Simulation summary

- parallel WS₂ bilayer at 50% of the in-plane displacement from AbA BcB to AbA CaC, under a vertical pressure of 8 GPa, sites lettered from the bottom, anions in capitals: r²SCAN+rVV10 (remark: not checked against measurements) energy (enthalpy) difference with respect to the AbA BcB configuration 54.44 meV per unit cell, distance from the top atomic plane of the lower layer to the bottom atomic plane of the upper layer 2.715 angstrom
- parallel MoSe₂ bilayer at 50% of the in-plane displacement from AbA BcB to AbA CaC, under a vertical pressure of 4 GPa, sites lettered from the bottom, anions in capitals: HSE06-D3(BJ) on r²SCAN+rVV10 geometries (remark: not checked against measurements; sensitive to the layer spacing, which this method didn't relax) energy (enthalpy) difference with respect to the AbA BcB configuration 57.42 meV per unit cell
- a parallel bilayer of MoS2 in AbA AbA stacking, under a vertical pressure of 8 GPa, sites lettered from the bottom, anions in capitals: rev-vdW-DF2 (remark: not checked against measurements; sensitive to the choice of valence shells) energy (enthalpy) difference with respect to the AbA BcB configuration 325.35 meV per unit cell, distance from the top atomic plane of the lower layer to the bottom atomic plane of the upper layer 3.118 angstrom